{"formula": "near-interface oxygen interstitial in a-Al2O3/bixbyite-In2O3(001)", "case": "1.9 Å from interface 2 in a-Al2O3, coordinated by 2 Al and 1 In in the +2 charge state and by 4 Al in the -2 charge state", "xc": "DFT (r2SCAN)", "remark": "one site in one model; one charge is only metastable; the glass itself may hold the carrier; the defect moves or rebonds away from this site; its depth differs with its charge; the same calculation in HSE06 missed its lab check", "charge-transition level (+1/0) above the valence band edge of bixbyite In2O3 [eV]": 0.34, "charge-transition level (-1/-2) above the valence band edge of bixbyite In2O3 [eV]": 1.73}
{"formula": "gas-phase formation of SiCl3I and SiH2ClI from SiCl4 and SiH2I2 via ligand exchange", "xc": "transition-state theory with Eckart tunneling on PBE0-D3(BJ)//ωB97X-D3(BJ)", "remark": "not checked against measurements", "log₁₀[k∞(100 °C)/(cm³ molec⁻¹ s⁻¹)]": -38.3, "log₁₀[k∞(200 °C)/(cm³ molec⁻¹ s⁻¹)]": -33.4, "log₁₀[k∞(300 °C)/(cm³ molec⁻¹ s⁻¹)]": -30.1, "log₁₀[k∞(400 °C)/(cm³ molec⁻¹ s⁻¹)]": -27.8}
{"formula": "Ir", "sg": "Fm-3m", "case": "substitutional Ru on the Ir site at the (111) intrinsic stacking fault", "xc": "DFT (r2SCAN)", "remark": "this method missed its lab check", "Δγ per 1% of sites (dilute random solution estimate) [mJ/m²]": -6.5}
{"formula": "amorphous In-Ga-Zn oxide (In:Ga:Zn = 4:1:1)", "case": "O atom (neighbours Zn at 1.99 Å (which has 4 O), Ga at 2.10 Å (6 O), In at 2.16 Å (6 O), In at 2.23 Å (5 O)), defect-free, quenched sample 4, 1 eV broadening, energy scale calibrated to ZnO's measured peak", "xc": "r²SCAN with half a core hole", "remark": "not checked against measurements; a learned potential made the glass", "oxygen K-edge photoabsorption cross section at peak 1 of 2 [Mb]": 1.09, "O K-edge XAS peak cross-section (peak 2 of 2) [Mb]": 0.92}
{"formula": "ZrO2:Ni (6.25 cat%) in the monoclinic P21/c phase with compensating V_O on 3.12% of sites", "case": "cell and ions relaxed to zero stress, single Zr30Ni2O62 SQS cell", "xc": "r²SCAN+rVV10", "average low-frequency dielectric constant at constant strain": 18.8, "smallest principal value of εr^S (static)": 15.8, "middle eigenvalue of the static dielectric tensor at fixed strain": 19.8, "highest principal static relative permittivity at constant strain": 21.0}
{"formula": "Si", "case": "complex formed by a substitutional sulfur atom and a substitutional aluminum atom, charge 0, spin 1/2, about Cs symmetry, nucleus: Si with 4 Si at 2.35 to 2.36 Å, 5.78 Å from the atom with the most spin", "xc": "PBEsol on HSE06 geometries", "remark": "the isotropic part lacks core polarization", "A_iso(²⁹Si) [MHz]": -27.8, "A_dip(²⁹Si) (A∥ = A_iso + 2A_dip) [MHz]": -1.04}
{"formula": "an O vacancy near the interface of amorphous ZrO2 on amorphous SiO2", "case": "5.6 Å into the amorphous ZrO2 from interface 1, at a site bonded to 3 Zr", "xc": "TASK", "remark": "one site in one model; shallow levels aren't counted; a lower structure may be missing", "q(EF = E_VBM), a-ZrO2 [e]": 2, "defect charge state with the Fermi level at the conduction band edge of amorphous ZrO2 [e]": 0.00}
{"formula": "GaN (gallium nitride)", "case": "substitutional manganese on the gallium site, charge -1, spin 5/2, about C3v symmetry, nucleus: Ga with 4 N at 1.90 to 1.96 Å, 3.19 Å from the atom with the most spin, mean of 6 alike", "xc": "DD-PBE0 on HSE06 geometries", "remark": "the isotropic part lacks core polarization", "Fermi contact term for ⁶⁹Ga [MHz]": 9.08, "anisotropic part (A∥ − a_iso)/2 of the ⁶⁹Ga hyperfine interaction [MHz]": 0.56}
{"formula": "3C polytype of SiC (F-43m) in which antimony substitutes for 0.926% of the carbon atoms (4.5×10²⁰ dopants per cm³)", "case": "neutral dopants in a periodic supercell, undoped r2SCAN lattice parameters, without SOC", "xc": "LAK on r²SCAN geometries", "remark": "not checked against measurements", "ΔE on doping of the lowest split VBM level [eV]": -0.147, "spectral weight w of the lowest-lying state split from the VB edge [%]": 46, "shift caused by doping in the second lowest of the levels split from the top of the valence band [eV]": 0.175, "spectral weight w of the second-lowest-lying state split from the VB edge [%]": 50}
{"formula": "zinc-blende Si0.5Ge0.5", "case": "substitutional copper on the silicon site, an ordered alloy, charge 0, spin 1/2, about Cs symmetry, nucleus: Si with 4 Ge at 2.40 Å, 6.07 Å from the atom with the most spin", "xc": "DD-PBE0 on HSE06 geometries", "remark": "not the lowest state that a search found; not HSE06's ground state; probably depends on the cell's size; a mean over unlike nuclei or directions; sensitive to the k-mesh; the isotropic part lacks core polarization", "A_iso(²⁹Si) [MHz]": -5.39, "A_dip(²⁹Si) (A∥ = A_iso + 2A_dip) [MHz]": -2.03}
{"formula": "monoclinic HfO2", "sg": "P21/c", "case": "nitrogen at an interstitial site, ground-state configuration along the migration path", "xc": "DFT-PBEsol", "remark": "not checked against measurements", "relaxation volume at charge +3, Fermi level at the top of the valence band [Å3]": 5.1, "ΔV_rel (q = +3, EF = EC) [Å3]": 9.6}
{"formula": "the aqueous cleavage of the Si-N bond of Si(NH2)2(OH)-NHSiH3 (a cluster model of silicon nitride) by H2PO4⁻", "case": "3 further explicit waters, etchant at 1 mol/L, associative path", "xc": "r²SCAN-D4/SMD//B3LYP-D4", "remark": "this method missed its lab check", "free energy of the pre-reaction complex with respect to the isolated reactants at 25 °C [kJ mol⁻¹]": -3.9, "ΔG at 25 °C from the separated reactants to the first transition state (Si–O bond formation with hydrogen transfer) [kJ mol⁻¹]": 29.4, "G(first intermediate, adduct) − G(separated reactants) at 25 °C [kJ mol⁻¹]": -34.2, "ΔG(separated reactants → TS2) at 25 °C (H transfer) [kJ mol⁻¹]": -15.4, "Gibbs free energy of the second intermediate (adduct) relative to the separated reactants at 25 °C [kJ mol⁻¹]": -22.0, "Gibbs free energy change from the separated reactants to the product complex at 25 °C [kJ mol⁻¹]": -33.1}
{"formula": "clean copper (111) surface", "case": "reaction Si2Cl6 → Si2Cl5* + Cl* at a full inhibitor layer of butanethiol (bound by BuSH → C4H9S* + ½ H2; 6.1 per nm²), less one molecule per cell,, lateral cell area: 1.48 nm²", "xc": "optB88-vdW//r²SCAN+rVV10", "remark": "not checked against measurements; the inhibitors move aside, over an unknown barrier", "saddle-point energy relative to the isolated reactants [eV]": 1.22, "Ea from the adsorbed state [eV]": 2.03, "shift of the transition-state energy by the inhibitor, inhibited less uninhibited surface, each at its best site [eV]": 1.09, "final-state energy with products adsorbed, relative to reactants at infinite separation [eV]": 1.18}
{"formula": "gas-phase dissociation TiCl(NMe2)2 → Ti(NMe2)2 + Cl", "xc": "r²SCAN-D4//ωB97X-D3(BJ)", "remark": "not checked against measurements", "BDE(0 K) [eV]": 5.13}
{"formula": "B-transfer step from adsorbed BNB to the Mo(321) surface, BNB* → BN* + B*", "xc": "harmonic transition-state theory on r²SCAN+rVV10//rev-vdW-DF2", "remark": "the same calculation in rev-vdW-DF2 missed its lab check on barriers; a lower path, on which other bonds change too, may exist", "log10 of the forward rate constant in s⁻¹ at 200 °C": 7.4, "log10 of the forward rate constant in s⁻¹ at 300 °C": 8.4, "log10 of the forward rate constant in s⁻¹ at 400 °C": 9.1, "300 °C reverse rate constant per site at unit coverages, log10(k/s⁻¹)": 2.2}
{"formula": "N_O defect in a-In-Ga-O (In/Ga = 2/1)", "case": "charge 0, with N bonded to Ga at 1.93 Å, In at 2.25 Å, In at 2.25 Å, In at 2.28 Å", "xc": "DFT (r2SCAN)", "remark": "a learned potential made the glass", "Bader effective charge of that N [e]": -1.24}